{"formula": "AgZrCl5", "sg": "C2/c", "xc": "r2SCAN+rVV10", "electron mass within layers [m_e]": 0.92, "electron density of states mass [m_e]": 2.7, "effective density of conduction states at 300 K [per cm³]": 1.1e+20, "distance to the next conduction band [eV]": 0.11, "hole mass [m_e]": 7.1, "hole mass within layers [m_e]": 13}
{"formula": "monoclinic DySbI6", "sg": "C2", "xc": "r2SCAN+rVV10", "electron mass within layers [m_e]": 1.8, "electron density of states mass [m_e]": 2.4, "effective density of conduction states at 300 K [per cm³]": 9.3e+19, "distance to the next conduction band [eV]": 0.19, "hole mass [m_e]": 1.2, "hole mass within layers [m_e]": 1.1}
{"formula": "triclinic C22H16Cd3N30S6", "sg": "P-1", "xc": "r2SCAN+rVV10", "electron mass within layers [m_e]": 11, "electron density of states mass [m_e]": 8.8, "effective density of conduction states at 300 K [per cm³]": 6.6e+20, "distance to the next conduction band [eV]": 0.01, "hole mass [m_e]": 24, "hole mass within layers [m_e]": 25}
{"formula": "monoclinic PdTeO3", "sg": "P21/m", "xc": "r2SCAN+rVV10", "electron mass within layers [m_e]": 0.99, "electron density of states mass [m_e]": 0.84, "effective density of conduction states at 300 K [per cm³]": 1.9e+19, "distance to the next conduction band [eV]": 0.46, "hole mass [m_e]": 1.6, "hole mass within layers [m_e]": 1.3}
{"formula": "NpOBr2", "sg": "Cm", "xc": "r2SCAN+rVV10", "electron mass within layers [m_e]": 5.2, "electron density of states mass [m_e]": 11, "effective density of conduction states at 300 K [per cm³]": 9e+20, "distance to the next conduction band of its spin [eV]": 0.14, "hole mass [m_e]": 7.8, "hole mass within layers [m_e]": 5.2}
{"formula": "orthorhombic CaSn2O3", "sg": "Pnma", "xc": "r2SCAN+rVV10", "electron mass within layers [m_e]": 0.42, "electron density of states mass [m_e]": 0.63, "effective density of conduction states at 300 K [per cm³]": 1.3e+19, "distance to the next conduction band [eV]": 0.28, "hole mass [m_e]": 1.1, "hole mass within layers [m_e]": 2.6}
{"formula": "monoclinic C14H12CoF2O6", "sg": "P21/c", "xc": "r2SCAN+rVV10", "electron mass within layers [m_e]": 9.3, "electron density of states mass [m_e]": 4.9, "effective density of conduction states at 300 K [per cm³]": 2.8e+20, "distance to the next conduction band of its spin [eV]": 0.00, "distance to the conduction bottom of the other spin [eV]": 0.71, "hole mass [m_e]": 13}
{"formula": "MnGeS4", "sg": "C2/m", "xc": "r2SCAN+rVV10", "electron mass within layers [m_e]": 0.54, "electron density of states mass [m_e]": 1.6, "effective density of conduction states at 300 K [per cm³]": 5.3e+19, "distance to the next conduction band of its spin [eV]": 0.64, "hole mass [m_e]": 0.86, "hole mass within layers [m_e]": 3.4}
{"formula": "triclinic C16H28Cu4I4N4O2S2", "sg": "P-1", "xc": "r2SCAN+rVV10", "electron mass within layers [m_e]": 1.9, "electron density of states mass [m_e]": 3.0, "effective density of conduction states at 300 K [per cm³]": 1.3e+20, "distance to the next conduction band [eV]": 0.11, "hole mass [m_e]": 8.3, "hole mass within layers [m_e]": 6.0}
{"formula": "monoclinic U2O3Cl4", "sg": "C2/m", "xc": "r2SCAN+rVV10", "electron mass within layers [m_e]": 6.1, "electron density of states mass [m_e]": 10, "effective density of conduction states at 300 K [per cm³]": 8.4e+20, "distance to the next conduction band of its spin [eV]": 0.00, "hole density of states mass [m_e]": 34, "effective density of valence states at 300 K [per cm³]": 5e+21}
{"formula": "C14H14MnN10", "sg": "P-1", "xc": "r2SCAN+rVV10", "electron mass within layers [m_e]": 13, "electron density of states mass [m_e]": 9.2, "effective density of conduction states at 300 K [per cm³]": 7e+20, "distance to the next conduction band of its spin [eV]": 0.00, "hole density of states mass [m_e]": 12, "effective density of valence states at 300 K [per cm³]": 1.1e+21}
{"formula": "orthorhombic NpTeCl", "sg": "Pmmn", "xc": "r2SCAN+rVV10", "electron mass within layers [m_e]": 3.0, "electron density of states mass [m_e]": 7.8, "effective density of conduction states at 300 K [per cm³]": 5.5e+20, "distance to the next conduction band of its spin [eV]": 0.01, "hole mass [m_e]": 1.0, "hole mass within layers [m_e]": 0.69}